Compound	Symmetry	Theory	Remark	Bulk modulus B_0 [GPa]
ordered TiW₀.₅Mo₀.₅Si₂	Pm, #6	PET-MAD-S 1.6 (machine-learned potential)	doubtful: it relaxed to a cell whose proportions differ from the given one's by over 8%	183